hybrid DFT (HSE06) predicts that CuInSiTe4 (I-4) has a theoretical bandgap energy of 1.75 eV.
hybrid DFT (HSE06) predicts that Ba3PbF8 (I4/mmm) has a theoretical bandgap energy of 6.92 eV.
hybrid DFT (HSE06) gives Mg3Al2Se6 (R-3m) a theoretical bandgap energy of 2.13 eV.
hybrid DFT (HSE06) predicts that AlSi6P (R3m) has a theoretical bandgap energy of 0.54 eV.
revTPSS predicts that CrNi4 (I4/m) has a theoretical bandgap energy of 0.00 eV.
hybrid DFT (HSE06) gives Ti2Si2O7 (C2/m) a theoretical bandgap energy of 3.19 eV.
hybrid DFT (HSE06) gives gamma-eucryptite (LiAlSiO4) (Pc) a theoretical bandgap energy of 7.04 eV.
DFT (r2SCAN) gives MnRh4In3 (P4/mmm) a theoretical bandgap energy of 0.00 eV.
G0W0 with spin-orbit coupling gives Ba4AlSbO8 (Cmmm) a theoretical bandgap energy of 5.07 eV.
r2SCAN+U+rVV10 gives KNdPdO3 (C2/m) (remark: 4f levels left out) a theoretical bandgap energy of 0.88 eV.
r2SCAN+U predicts that TmMnO3 (Pnma) (remark: 4f levels left out) has a theoretical bandgap energy of 0.55 eV.
GW (G0W0@HSE06) predicts that BaGeSe3 (Cmce) has a theoretical bandgap energy of 2.29 eV.